First-principles data

Task: estimate the r2SCAN result for an O atom (bonded to 1 Ga and 2 Zn; to 2 Ga and 2 Zn without the defect; 3.20 Å from the defect) at interstitial H (charge -1; as H on metal; nearest metals Zn at 1.6 Å, Ga at 2.4 Å, Ga at 2.6 Å, Zn at 3.3 Å and Zn at 3.4 Å) in amorphous InGaZnO4 (cooled at 270 K/ps) (remark: such values missed their lab check; a learned potential made the glass; usually not the lowest form at this charge; includes a lasting rearrangement of the glass).
Answer: quadrupole coupling C_Q of ¹⁷O -5.12 MHz and field-gradient asymmetry η 0.86

Q: What does r2SCAN give for As-doped 4H-SiC (P6₃mc, 1.3×10²¹ cm⁻³, 2.78% of C sites substituted) (ordered array of neutral impurities on hexagonal (h) sites, 4 nearest-neighbor Si, pure host's r2SCAN lattice, local symmetry 3m, spin-orbit coupling neglected) (remark: not checked against measurements; another form is close in energy, and other methods may prefer it)?
A: The shift on doping of the lowest level into which the conduction band edge splits is -0.154 eV, the spectral weight of the lowest level into which the conduction band edge splits is 87 %, the shift on doping of the second-lowest level into which the conduction band edge splits is 0.030 eV and the spectral weight of the second-lowest level into which the conduction band edge splits is 10 %.

Q: What does r2SCAN give for the H_i–H_i pair in 2H-tungsten(IV) selenide (2H, expt. lattice, 0 charge state) (remark: such values missed their lab check, which had only other elements)?
A: The initial-state Se 3d binding-energy shift from the perfect crystal (mean over 6 atoms 2.5 Å from the defect's centre) is 0.01 eV, the initial-state W 4f binding-energy shift from the perfect crystal (mean over 6 atoms 3.8 Å from the defect's centre) is 0.02 eV, the initial-state Se 3d binding-energy shift from the perfect crystal (mean over 2 atoms 4.1 Å from the defect's centre) is 0.00 eV and the initial-state W 4f binding-energy shift from the perfect crystal (mean over 6 atoms 5.0 Å from the defect's centre) is -0.03 eV.

Q: What does r2SCAN give for interstitial F at the coincidence interface of Si-terminated CoSi2(111) with N-terminated WC-type TaN(0001) (most stable site, one solute atom per 0.86 nm², matched at 7:12 surface cells, rotated by 10.9°, TaN strained by -2.2% and -2.2%) (remark: an idealized interface, with no sites tried inside the TaN; a lower structure may exist; the clean interface may be only metastable)?
A: The shortest F-Si distance from the solute is 1.77 Å, the Bader charge of the F solute is -0.97 e and the Voronoi volume of the F solute is 13.1 Å³.

Task: estimate the r2SCAN result for an O atom (bonded to 3 In and 1 Ga at 1.88 to 2.42 Å) in amorphous In-Ga-Zn oxide (In:Ga:Zn = 3:1:2) (defect-free, quenched sample 6) (remark: such values missed their lab check; a learned potential made the glass).
Answer: quadrupole coupling C_Q of ¹⁷O 2.80 MHz and field-gradient asymmetry η 0.69

Q: What does transition-state theory on r2SCAN+rVV10 give for the reaction Ru(C6H6)(chd) → C12H13Ru* + H* (by C-H scission; Ru(C6H6)(chd) = (benzene)(1,3-cyclohexadiene)ruthenium) at a full inhibitor layer of aniline (bound by aniline → C6H6N* + ½ H2; 1.9 per nm²), less one molecule per cell, on clean Ru(0001) surface (1.57 nm² periodic slab, gas held at 10 Pa) (remark: not checked against measurements; an unconfirmed saddle; with estimated vibrations)?
A: The Arrhenius activation energy of the reaction from the adsorbed state (250 °C) is 0.47 eV, the log10 of the prefactor of the reaction from the adsorbed state in s⁻¹ (250 °C) is 13.1, the log10 of the rate constant of the reaction from the adsorbed state in s⁻¹ (250 °C) is 8.6, the log10 of the reverse rate constant in s⁻¹ (250 °C) is 10.0 and the log10 of the reaction probability per collision (250 °C) is 0.0.

Q: What does CCSD(T)//PBE0-D3(BJ) give for the gas-phase reaction HfCl3(NSi2H6) → HfCl3 + NSi2H6 (NSi2H6: disilylamido) (remark: not checked against measurements)?
A: The bond dissociation enthalpy at 298 K is 490.2 kJ/mol.

Q: What does r2SCAN give for off-center W on Co's site in cobalt disilicide [No. 225] (remark: not checked against measurements)?
A: The formation energy relative to that of W's most stable site (extreme Co-rich limit, where a native defect costs no energy) is 1.78 eV, the formation energy relative to that of W's most stable site (extreme Si-rich limit, where a native defect costs no energy) is 0.69 eV and the formation energy relative to that of W's most stable site (chemical potentials midway between their two extremes) is 1.16 eV.

Task: estimate the PBE0-D3(BJ)//ωB97X-D3(BJ) result for the gas-phase dissociative electron attachment e⁻ + GaBr3(NHMe2) → GaBr3⁻ + HNMe2 (remark: not checked against measurements).
Answer: thermochemical threshold energy at 0 K -0.53 eV

Q: What does ωB97X-D3(BJ) give for gaseous W(PH3)⁻ (quartet, rearranged, anion of: (phosphine)tungsten)?
A: The W-P distance is 2.377 Å.

Task: estimate the ωB97X-D3(BJ) result for gaseous Ge(GeH3)Cl3⁺ (doublet, cation of: trichloro(germyl)germane).
Answer: zero-point energy 0.751 eV, lowest harmonic wavenumber 51 cm-1 and highest harmonic wavenumber 2274 cm-1

Q: What does RPBE//rev-vdW-DF2 give for Pt(CH2CHCH2)* on Pt(111) (remark: the same calculation in rev-vdW-DF2 missed its lab check)?
A: The formation energy (against Pt(s), CH4(g) and H2(g)) is 3.37 eV.

Task: estimate the r2SCAN+rVV10 result for EtOH adsorbed on hydroxylated wurtzite ZnO(10-10), with 3.0 terminal OH, 3.0 bridging OH and 3.0 H2O per nm² (associative (non-dissociative) adsorption at 0.75 nm⁻²).
Answer: net Bader charge on the adsorbate -0.01 e and vacuum level shift on adsorption -0.12 eV

Task: estimate the PBE0-D3(BJ) result for gaseous TiCl2(OH)2.
Answer: dipole moment 3.15 D, HOMO energy -8.98 eV, calculated HOMO-LUMO gap 6.27 eV, zero-point energy 73.9 kJ/mol, standard entropy at 298 K 380 J/(mol K) and harmonic wavenumber of the strongest infrared band 3928 cm-1

Task: estimate the RPBE//r2SCAN+rVV10 result for the reaction Cl* + H* → HCl(g) (recombinative desorption) at the two atoms of one dimer (Ge-Cl and Ge-H) on otherwise bare Ge(001)-(2×1) strained +1.5% in plane (2.64 nm² supercell) (remark: r2SCAN+rVV10 missed its lab check on barriers).
Answer: activation barrier 1.38 eV, reverse barrier (from the adsorbed products) 0.04 eV and overall barrier (largest rise from any state to a later one, desorption included) 1.38 eV

Task: estimate the r2SCAN+rVV10 result for a Cl atom (bonded to Hf of the surface) of the adsorbed product of the step HfCl3* → HfCl2* + Cl* (earlier: HfCl4 dissociates at its bond to Cl) on clean monoclinic HfO2(-111) surface (0.76 nm⁻² coverage) (remark: the product may have lower forms).
Answer: bond length Cl-Hf (to the surface) 2.38 Å and height above the adsorbate-free surface's top heavy atom 1.4 Å

Q: What does CCSD(T) with measured sublimation enthalpies give for the reaction Rh(EtCp)(cod)(g) + 9/4 (CH3)3CNH2(g) → Rh(s) + 87/8 C2H4(g) + 9/4 HCN(g) (cod: 1,5-cyclooctadiene)?
A: The reaction enthalpy at 298 K is 10.29 eV.

Task: estimate the r2SCAN result for an O atom (bonded to 2 In and 1 Ga; 2.58 Å from the defect) at interstitial H (charge -1; as H on metal; nearest metals In at 1.8 Å, Ga at 2.0 Å, Ga at 2.6 Å, Zn at 2.8 Å and In at 3.4 Å) in amorphous In-Ga-Zn oxide (In:Ga:Zn = 5:1:3) (remark: such values missed their lab check; a learned potential made the glass; usually not the lowest form at this charge).
Answer: quadrupole coupling C_Q of ¹⁷O 6.26 MHz and field-gradient asymmetry η 0.32

Task: estimate the LC-ωPBE-D3(BJ)/SMD//B3LYP-D4 result for the aqueous cleavage of the Ge-H bond of Ge(OH)3-H by water (3 further explicit waters, in pure water, associative path) (remark: this method missed its lab check; ωB97M-V's barriers for Ge and SiGe are far above those from measured etch rates).
Answer: Gibbs energy barrier at 25 °C (largest rise from the reactants or any minimum reached first) 148.1 kJ/mol and log10 of the Eyring rate per bond in s⁻¹ (25 °C, in pure water) -13.2

Q: What does HSE06 give for LaPt [No. 63] (r2SCAN-relaxed structure, a < c < b)?
A: The ballistic conductance per area (across the (001) plane) is 0.763 ×10¹⁵ S/m², the ballistic conductance per area (across the (100) plane) is 0.595 ×10¹⁵ S/m², the ballistic conductance per area (across the (010) plane) is 0.515 ×10¹⁵ S/m², the ballistic conductance per area (across the (110) plane) is 0.605 ×10¹⁵ S/m², the ballistic conductance per area (across the (101) plane) is 0.714 ×10¹⁵ S/m² and the ballistic conductance per area (across the (011) plane) is 0.730 ×10¹⁵ S/m².

Task: estimate the ωB97M-V//ωB97X-D3(BJ) result for the gas-phase dissociative ionization e⁻ + SiMe2(OEt) → SiMe2⁺ + OEt + 2 e⁻ (remark: not checked against measurements; a structure keeps a stray imaginary mode).
Answer: thermochemical threshold energy at 0 K 11.31 eV

Task: estimate the rev-vdW-DF2 result for W in place of one Si atom 4.1 Å below the Si-terminated NbSi2(10-12) surface (remark: this method missed its lab check on pure metals).
Answer: substitution energy (W taken from solid W, Si returned to solid Si) 2.41 eV

Q: What does B2GP-PLYP-D3(BJ)//ωB97X-D3(BJ) give for the polar dissociation of an isolated WCl5(NH2) molecule to WCl4(NH2)⁺ and Cl⁻ by electron impact (remark: not checked against measurements)?
A: The thermochemical threshold energy at 0 K is 6.76 eV.

Task: estimate the CCSD(T)//ωB97X-D3(BJ) result for the gas-phase dissociation SiCpMe2 → SiCpMe + CH3 (remark: not checked against measurements).
Answer: bond dissociation energy at 0 K 2.14 eV

Q: What does r2SCAN+rVV10//rev-vdW-DF2 give for SiH2CH3_ad → SiHCH3_ad + H_ad on RhSi(011) (MnP-type, Si-terminated, axes b < a < c) (remark: the same calculation in rev-vdW-DF2 missed its lab check)?
A: The activation barrier from the adsorbed reactant is 0.17 eV.

Q: What does transition-state theory on r2SCAN+rVV10 give for the reaction Ru(chd)(CO)2* + H2 → Ru(chd)(CO)(H2)* + CO (with the co-reactant's H-H bond parted) on amorphous Si3N4 with 4.3 NH2 and 4.3 NH per nm², carrying the product of Ru(chd)(CO)3 → Ru(chd)(CO)2* + CO (1.16 nm² periodic slab, gas held at 10 Pa) (remark: not checked against measurements; a lower path may exist; its edge-sharing tetrahedra may be unusually reactive; one patch of a glass that a learned potential made; the slab has a lower form; with estimated vibrations)?
A: The log10 of the prefactor of the reaction from the adsorbed state in s⁻¹ (250 °C) is 12.0 and the log10 of the rate constant of the reaction from the adsorbed state in s⁻¹ (250 °C) is -4.3.

Task: estimate the PBE0-D3(BJ)//ωB97X-D3(BJ) result for the reactant complex of the gas-phase reaction Hf(CH3O)(MeCp)2(CH3) + HOSiH2OSiH2OH → Hf(OSiH2OSiH2OH)(CH3O)(MeCp)2 + CH4 (singlet; second reactant: a molecular model of a pair of neighbouring silanols; surface modeled: silica) (remark: not checked against measurements).
Answer: enthalpy at 298 K relative to the separated reactants -59.5 kJ/mol

Task: estimate the LAK on r2SCAN geometries result for an O atom (bonded to 3 In and 1 Zn; 3.75 Å from the defect) at interstitial H (charge -1; as a hydroxyl; nearest metals In at 2.6 Å, In at 2.7 Å, In at 2.7 Å, In at 2.8 Å and In at 2.9 Å) in amorphous indium gallium zinc oxide with an atomic ratio of In:Ga:Zn = 10:1:1 (remark: such values missed their lab check; a learned potential made the glass; it may ionize in a larger cell; metals trap two of the electrons, and in HSE06 such forms are almost never as stable as charge +1; the sign means little, as η is near 1).
Answer: quadrupole coupling C_Q of ¹⁷O 2.66 MHz

Q: What does ωB97M-V//r2SCAN+rVV10 give for the reaction AlH2* + F* + SiH4(g) → AlH3* + SiH3F(g) at a top Al atom (originally bonded to 5 F) on α-AlF3(01-12) at its fivefold site (1.92 nm² cell) (remark: not checked against measurements)?
A: The reaction energy of the ligand's uptake is 1.20 eV.

Task: estimate the ωB97M-V//ωB97X-D3(BJ) result for the gas-phase dissociation RhH(PF3)4⁻ → RhH(PF3)3⁻ + PF3 (remark: not checked against measurements).
Answer: dissociation energy at 0 K 0.36 eV

Q: What does PBEsol give for diffusion of interstitial arsenic in bixbyite yttrium sesquioxide (path: the lowest for long-range travel, charge -1) (remark: a rival form or path lies close; not checked against measurements)?
A: The lowest principal value of the saddle's elastic dipole less the ground state's orientation average (positive if it expands the crystal) is -9.1 eV, the middle principal value of the saddle's elastic dipole less the ground state's orientation average (positive if it expands the crystal) is -1.9 eV and the highest principal value of the saddle's elastic dipole less the ground state's orientation average (positive if it expands the crystal) is 7.0 eV.

Task: estimate the LAK on r2SCAN geometries result for a Zn atom (bonded to 4 O at 1.93 to 1.98 Å) in amorphous oxide of In and Zn in the atomic ratio 1:1 (defect-free quenched configuration #4) (remark: such values missed their lab check; a learned potential made the glass).
Answer: quadrupole coupling C_Q of ⁶⁷Zn 18.3 MHz